DFT results

At the PBE0 level, tetragonal FeCuS2 (space group #122) (geometry optimized with r2SCAN) shows a calculated electronic band gap of 2.27 eV. Experiment gives FeCuS2 (I-42d) a band gap of 0.53 eV (chalcopyrite).